Simulation summary

According to r²SCAN, BaSr2F8 in Immm (remark: metallic, and in good metals electrons carry most of the heat) has a bulk over shear modulus of 2.46, a longitudinal sound speed of 4.56 km/s, a transverse sound speed of 2.34 km/s, a mean sound speed of 2.62 km/s, a Debye temperature of 318 K and a minimum lattice thermal conductivity of 0.85 W/(m K).